Simulation summary

Q: What does r²SCAN give for the LiAl2VN4 (101) surface [Pmn21, orthorhombic]?
A: The surface energy is 1.84 J/m².

Task: estimate the r²SCAN result for the ReRuP (210) surface [Pnma, orthorhombic].
Answer: surface energy 2.29 J/m²

Q: What does Boltzmann equation in PET-OMat, on a structure that the potential relaxed and DFT didn't give for LuBeCrO4 [Pnma, orthorhombic] (temperature: 300) (remark: without scattering by spins)?
A: The κ_lat along the b axis at room temperature from the phonon Boltzmann equation with a machine-learned potential is 10.60 W/(m·K) and the c-axis lattice thermal conductivity at room temperature from the Boltzmann transport equation with a machine-learned potential is 18.33 W/(m·K).

Q: What does r²SCAN give for Tl2ZrTa2WO11 [C2/c, monoclinic]?
A: The mean atomic volume is 12.8 A^3/atom.

Task: estimate the vdW-DF-cx result for NbGeSb [P4/nmm].
Answer: calculated band gap Eg 0.00 eV

Q: What does r²SCAN, from the optical spectrum give for SrMg2Pd2 [I4/mmm]?
A: The ħω_p (Drude) is 5.30 eV.

Task: estimate the Meep, on r²SCAN with the gap of HSE06 result for HfTiO4 [Pca21].
Answer: flat-lens zone efficiency at λ = 365 nm 82 %

Q: What does r²SCAN give for Fe3Co2NiSi2 [P-4m2, tetragonal]?
A: The mean atomic volume is 11.0 A^3/atom.

Task: estimate the r²SCAN result for CaMg8Ag4 [I4/mmm, tetragonal].
Answer: mean atomic volume 21.0 A^3/atom

Q: What does AMSET without the carriers' screening of phonons (r²SCAN's bands fitted to HSE06's, with spin-orbit coupling) give for B1 calcium polonide (temperature: 300, bands: hse06, carriers: electrons, doping: 19)?
A: The AMSET-calculated electron mobility μe at room temperature is 66 cm²/(V s), the AMSET electron mobility along the second-best axis at room temperature is 66 cm²/(V s), the relative contribution of polar optical phonons to electron scattering in the pure crystal at room temperature is 98 %, the intrinsic electron–polar-phonon scattering rate at room temperature is 76.8 per ps, the μn from AMSET at room temperature and 10¹⁹ electrons/cm³ is 50 cm²/(V s) and the σ (AMSET, ne = 10¹⁹ cm⁻³, T = 300 K) is 80 S/cm.

Task: estimate the HSE06 result for Cd2In6Sn2AsP9 [P2, monoclinic].
Answer: calculated smallest direct gap 1.08 eV

Task: estimate the r²SCAN+rVV10 result for In2BrCl2 [P4/mmm].
Answer: mean atomic volume 31.4 A^3/atom

Q: What does r²SCAN+U give for Cu2ZrO4 [I41/a, tetragonal]?
A: The max. atomic moment is 0.64 μB, the magnetization is 0.00 T and the energy of the lowest non-ferromagnetic order relative to the ferromagnetic state is -2 meV per magnetic atom.

Q: What does a learned potential, harmonic, on a structure that the potential relaxed and DFT didn't give for copper(II) titanate [C2/m, monoclinic]?
A: The minimum optical mode frequency at Γ from a machine-learning force field (MLFF, imaginary modes negative) is 129 cm⁻¹, the maximum phonon frequency at Γ from a machine-learned interatomic potential (no NAC) is 764 cm⁻¹, the lowest phonon frequency at cell-doubling wavevectors from a machine-learning potential (negative if imaginary) is 54 cm⁻¹, the MLIP minimum phonon frequency ω_min (negative if imaginary, otherwise 0) is 0 cm⁻¹, the MLIP maximum phonon frequency is 872 cm⁻¹ and the first moment of the normalised phonon DOS from a machine-learned potential is 375 cm⁻¹.

Q: What does r²SCAN give for InSb2S4Cl [C2/m]?
A: The electronic contribution to the dielectric constant is 9.26.

Q: What does r²SCAN give for Fe3Ga2Te3 [P-3m1, trigonal]?
A: The mean atomic volume is 23.4 A^3/atom.

Q: What does r²SCAN+rVV10 give for Tl2InGaTe4 [I-42m, tetragonal] (temperature: 300)?
A: The largest principal value of the r2SCAN BTE lattice thermal conductivity tensor at room temperature is 0.86 W/(m·K), the isotropic average of the lattice thermal conductivity tensor at room temperature without isotopic disorder (phonon Boltzmann equation, r2SCAN meta-GGA) is 0.49 W/(m·K), the Γ_4ph/Γ_total of heat-carrying phonons at room temperature (r2SCAN, BTE) is 27.8 %, the phonon mean-free-path at a normalised accumulated thermal conductivity of 0.5 at room temperature (Peierls–Boltzmann equation, r²SCAN) is 3.7 nm, the r2SCAN-BTE κl ∥ a at room temperature is 0.30 W/(m·K) and the phonon thermal conductivity along b at room temperature from r²SCAN Boltzmann transport calculations is 0.30 W/(m·K).

Q: What does the Bethe-Salpeter equation (on r²SCAN's bands, from G0W0's gap) give for strontium zincate [Pnma, orthorhombic]?
A: The calculated excitation energy of the lowest bright exciton (using the G0W0 quasiparticle gap) is 4.14 eV.

Task: estimate the r²SCAN result for YIn5As6 [Cm].
Answer: shear modulus 20 GPa and modulus of elasticity in tension 54 GPa

Q: What does HSE06 with spin-orbit coupling where it matters, averaged at 300 K, over all directions give for AlBP2 [I-42d, tetragonal]?
A: The average hole effective mass (HSE06) is 0.53 m0.

Q: What does r²SCAN give for rhombohedral PrZnPO (remark: 4f moments left out)?
A: The net spin moment is 0.00 μB per atom.

Q: What does r²SCAN give for Mo5Ru3Al2 [P4/mmm]?
A: The ΔEf is -0.29 eV per atom.

Task: estimate the r²SCAN result for Cu3NiPd2O6 [Pmmm, orthorhombic].
Answer: max. atomic moment 0.50 μB, magnetization 0.00 T and energy of the lowest non-ferromagnetic order relative to the ferromagnetic state -38 meV per magnetic atom

Q: What does GGA-PBEsol give for La3Bi2Te3 [P4/nmm, tetragonal]?
A: The compression modulus is 54 GPa.

Task: estimate the r²SCAN result for Mg2BeTa6O11 [P3m1, trigonal].
Answer: shear modulus 107 GPa and modulus of elasticity in tension 274 GPa

Q: What does HSE06 give for BOF [Pca21]?
A: The calculated band gap Eg is 11.19 eV.

Task: estimate the DD-r²SCANH result for cristobalite-type boron orthophosphate.
Answer: calculated band gap Eg 12.16 eV

Q: What does r²SCAN+rVV10 give for Bi2Mo3Te3 [P21/m, monoclinic]?
A: The mean atomic volume is 29.9 A^3/atom.

Task: estimate the r²SCAN+rVV10 result for the CsSrAsSe4 (100) surface [P212121, orthorhombic].
Answer: ionization potential (IP) 4.13 eV

Task: estimate the r²SCAN+rVV10 result for Ag4Pd4Au2Po4Te7 [R-3m, rhombohedral].
Answer: shear modulus 18 GPa and modulus of elasticity in tension 49 GPa

Task: estimate the r²SCAN result for RuZn6 [Fm-3m, cubic] (treated as non-magnetic).
Answer: mean atomic volume 14.9 A^3/atom

Q: What does r²SCAN give for WP [P63/mmc]?
A: The shear modulus is 165 GPa and the modulus of elasticity in tension is 406 GPa.